Calculated properties

Formula; Case; Method; Remark; Result
the Σ13 (31-40)[0001] symmetric tilt grain boundary in hcp Ti; -; r2SCAN + Landauer transport; "this method missed its lab check; a lower structure may exist"; "specific resistance 3.08 fΩ m²; mean electron reflection probability 64.9 %; Landauer conductance per area 0.2111 ×10¹⁵ S/m²"
amorphous In-Zn oxide (In:Zn = 1:1); "O atom (bonded to 2 In and 2 Zn; 3.23 Å from the defect) at an O vacancy (charge 0; the missing O was bonded to 3 In and 1 Zn; nearest metals Zn at 1.8 Å, In at 2.0 Å, In at 2.5 Å, In at 2.7 Å and Zn at 2.8 Å)"; r²SCAN; "such values missed their lab check; a learned potential made the glass"; "quadrupole coupling C_Q of ¹⁷O -2.17 MHz; field-gradient asymmetry η 0.28"
bare Ru(0001) slab; "MoCl5 adsorbed on a full inhibitor layer of butylphosphonic acid (bound by BuPO3H2 → PC4H10O3* + ½ H2; 5.7 per nm²), less one molecule per cell,, 1.57 nm² supercell"; r2SCAN+rVV10; "the adsorbed precursor is ionized, so this holds only at about one per cell; the reference layer relaxed to a lower form"; "shortest distance from the molecule's Cl to an inhibitor's H 2.76 Å; height of the precursor's Mo above the undisturbed layer's top heavy atom 0.8 Å; net Bader charge of the adsorbed molecule -0.75 e"
gas-phase dissociative ionization e⁻ + InMe2(iBu) → InMe(iBu)⁺ + CH3 + 2 e⁻; -; PBE0-D3(BJ)//ωB97X-D3(BJ); not checked against measurements; thermochemical threshold energy at 0 K 8.13 eV